Si(110) with a monolayer of H (one on each outermost Si atom), etch step (*Si)(*SiH)2SiH + H2O(g) → (*Si)(*SiH)2Si(OH) + H2(g) (H2O replacing H), in-plane cell area of 1.25 nm²
functional: rev-vdW-DF2//r²SCAN+rVV10
remark: not checked against measurements
adsorption energy E_ads before reaction (negative = exothermic): -0.13 eV
relative energy of the separated products (separated reactants = 0): -0.61 eV
ΔE (separated reactants → adsorbed products): -0.66 eV
desorption energy of the gas-phase product: 0.05 eV